{"compound": "(112̄7) twin interface in WC-type TaN", "method": "PBEsol + Landauer transport", "remark": "the same calculation in r2SCAN missed its lab check on pure metals' clean boundaries; sensitive to the cell, as the crystal has few channels", "areal resistance [fΩ m²]": 52.6, "average electron reflection coefficient [%]": 63.5, "conductance per area from the Landauer formula [×10¹⁵ S/m²]": 0.01208}
{"compound": "Σ9 (7 7 10)/(-1 -1 14)[1-10] asymmetric tilt grain boundary in bcc Ta", "method": "r2SCAN + Landauer transport", "remark": "this method missed its lab check; may include another fault beside the boundary; may depend on the cell's size; may not be converged", "areal resistance [fΩ m²]": 1.26, "average reflection probability R for electrons incident from the (7 7 10) grain [%]": 68.3, "average reflection probability R for electrons incident from the (1̄ 1̄ 14) grain [%]": 69.2, "conductance per area from the Landauer formula [×10¹⁵ S/m²]": 0.5446}